Computed values

HSE06 on r2SCAN geometries gives a Zn atom (bonded to 4 O; 3.70 Å from the defect) at interstitial H (charge -1; as H on metal; nearest metals Zn at 1.7 Å, In at 1.9 Å, In at 2.7 Å, In at 3.1 Å and In at 3.2 Å) in amorphous InZnO_x (In/Zn = 2/1) (remark: such values missed their lab check; a learned potential made the glass; usually not the lowest form at this charge) a QCC C_Q for Zn-67 of -11.6 MHz.
HSE06 on r2SCAN geometries gives a Zn atom (bonded to 4 O; 2.14 Å from the defect) at an O vacancy (charge +2; the missing O was bonded to 1 In, 1 Ga and 2 Zn; nearest metals Ga at 2.0 Å, Zn at 2.1 Å, Zn at 2.5 Å, In at 2.7 Å and Ga at 3.5 Å) in a-In–Ga–Zn–O with cation ratio In:Ga:Zn = 1:3:2 (remark: such values missed their lab check; a learned potential made the glass; includes a lasting rearrangement of the glass) a QCC C_Q for Zn-67 of 30.0 MHz.